Calculated properties

1. Ti3N2O3 in Cm, -1% biaxial strain in the (010) plane: PBE (remark: doubtful) hole mass (harmonic mean over directions) 1.305 m_e
2. orthorhombic VCrN₂ in Pmm2: PET-OMat-S (machine-learned potential) bulk modulus 381 GPa
3. cubic PbGe in F4̄3m: TPSS volume 33.1 Å³ per atom
4. orthorhombic Pt₃AlPb₂I₂ in Imm2: LDA volume 24.7 Å³ per atom
5. orthorhombic PbHf₃Se₈ in Cmmm, +1.5% [010] uniaxial strain: PBEsol longest distance from Hf to its first shell of neighbours 2.766 Å, mean transverse strain -0.273 %
6. tetragonal Hg₂ZnS₃ in I4̄m2: PBEsol lowest optical phonon at the zone centre (negative if imaginary) 23.70 cm⁻¹
7. orthorhombic VWN₂ in Pmm2: PET-OMat-S (machine-learned potential) shear modulus (Hill average) 202.1 GPa, Young's modulus (Hill average) 509.6 GPa, Poisson's ratio (Hill average) 0.261, longitudinal speed of sound in a polycrystal 7.388 km/s, transverse speed of sound in a polycrystal 4.203 km/s, elastic Debye temperature 655.9 K
8. rhombohedral Na₂ZrMoO₆ in R3: SCAN theoretical band gap 2.37 eV